With revPBE, we obtain for Sn2SSe (space group P4/mmm) an energy relative to the R-3m order of 8.899 meV/atom.

Calculations on orthorhombic CuAl (space group Imma) with EAM (force field) yield an energy relative to the R-3m order of 0.468 meV/atom.

With PET-MAD-S 1.6 (machine-learned potential), we obtain for tetragonal SnSrSe₂ (space group P4/mmm) an energy relative to the R-3m order of -45.96 meV/atom.

With LAK, we obtain for cubic Zr₂CN (space group Fd3̄m) (remark: doubtful: it includes the strain energy of another functional's geometry) an energy relative to the R-3m order of 0.220 meV/atom.